Simulation summary

[LAK on r2SCAN geometries] InGaZnO4 with an amorphous structure, O atom (bonded to 2 Ga and 1 Zn at 1.83 to 2.02 Å), no defects, quench #4 (remark: such values missed their lab check; a learned potential made the glass): ¹⁷O QCC (C_Q) = 5.69 MHz